Calculations on Ba3SrHf2Se8 (Pm) with BEEF-vdW (remark: doubtful: it includes the strain energy of another functional's geometry) yield an energy of mixing from Ba2HfSe4 and Sr2HfSe4 in the P21/m structure of -0.273 meV/atom.